According to HSE, a (110)-oriented AuNiLa2Mg4 surface [Amm2, No. 38] (9.7 Å film) has a calculated bandgap of 0.0 eV. At the r²SCAN level, Li4AlGa3Se8 [I-4m2] shows a calculated bandgap of 1.9 eV. At the optB88-vdW level, the (11-20) surface of Hf2S (dihafnium sulfide) [P-3m1, No. 164] (10.3 Å film) shows a calculated bandgap of 0.0 eV. According to HSEsol, Zr4NbZn5 [P4/mmm] has a calculated bandgap of 0.0 eV. According to HSE, an atomically thin sheet of Bi2NiF8 [C2/m, No. 12] (1 layer) (remark: not the ground state) has a calculated bandgap of 5.3 eV. At the r²SCAN level, CrRu2Zn [P4/mmm] shows a calculated bandgap of 0.0 eV. At the HSEsol level, a (100)-oriented ordered Cd0.8Zn0.2S surface [Imm2, No. 44] (8.1 Å film) shows a calculated bandgap of 2.7 eV. At the HISS level, MnY2AsO8 [I-4m2, No. 119] shows a calculated bandgap of 4.1 eV. At the GGA-PBEsol level, CdS (cadmium monosulfide) [R3m, No. 160] shows a calculated bandgap of 1.0 eV. In experiments on CdS (wurtzite, P63mc), the band gap is 2.42 eV (at Γ). At the optB88-vdW level, CrCo3Te4Br4 [P1] shows a calculated bandgap of 0.3 eV. At the HISS level, a (100)-oriented Bi2CoLa4 surface [I4/mmm, No. 139] (12.4 Å film) shows a calculated bandgap of 0.0 eV. According to HLE16, Rb2PtAs2 [Cmcm] has a calculated bandgap of 1.3 eV. According to GGA-PBEsol, the (001) surface of NdTiGe [P4/nmm] (7.8 Å film) has a calculated bandgap of 0.0 eV. According to MS-PBEl, a (001)-oriented Rh2Ru surface [I4/mmm, No. 139] (17.0 Å film) has a calculated bandgap of 0.0 eV. At the B1WC level, ZnHg2BeSeTe3 [Pm, No. 6] shows a calculated bandgap of 1.1 eV. According to HSE12s, the (11-20) surface of GdGa2 [P6/mmm] (4.2 Å film) has a calculated bandgap of 0.0 eV. According to HSE12, Pb2CuO3 [Immm] (remark: doubtful: the cells may be in different spin or electronic states, so their differences needn't come from the stated change) has a calculated bandgap of 0.0 eV. At the r²SCAN level, Sc6SeS5 [C2/m, No. 12] shows a calculated bandgap of 0.0 eV. According to revTPSS, Ag3CsSe2 [C2/m, No. 12] has a calculated bandgap of 0.3 eV. According to r²SCAN, a (100)-oriented ordered In0.2Ga0.8Sb surface [I-4, No. 82] (14.7 Å film) has a calculated bandgap of 0.8 eV. According to HSE, Al4AgNi3 [P4/mmm, No. 123] has a calculated bandgap of 0.0 eV. According to HSE12s, the (0001) surface of ZrTi2Ni9 [R-3m] (18.7 Å film) has a calculated bandgap of 0.0 eV. At the HSE level, Fr5Br2I3 [C2/m] shows a calculated bandgap of 4.5 eV. According to PBEsol+SOC, the (100) surface of VPd [P4/nmm] (9.2 Å film) has a calculated bandgap of 0.0 eV. At the HSE06+D3(BJ) level, an atomically thin sheet of MoV2S6 [C2/m, No. 12] (2 layers) shows a calculated bandgap of 0.0 eV. At the HSEsol level, a (001)-oriented TcUC2 surface [Pnma, No. 62] (5.5 Å film) shows a calculated bandgap of 0.0 eV. According to r²SCAN, a (001)-oriented MnTa2 surface [I4/mmm, No. 139] (19.3 Å film) has a calculated bandgap of 0.0 eV. At the r²SCAN level, a (10-11) film of LaCu2P2 (about 12 Å thick (on the ordered crystal's own axes), with Hf for the outermost La) shows a calculated bandgap of 0.0 eV. According to v2-sregTM, GaCoMnTa [F-43m, No. 216] has a calculated bandgap of 0.2 eV. At the HSE level, the (110) surface of TaNiGa [I4mm] (12.1 Å film) shows a calculated bandgap of 0.0 eV. According to evGW0@r2SCAN, SnK2Br4 [C2/m, No. 12] has a calculated bandgap of 4.2 eV. At the evGW0@r2SCAN level, ScInGaAlO6 [R3] shows a calculated bandgap of 4.8 eV.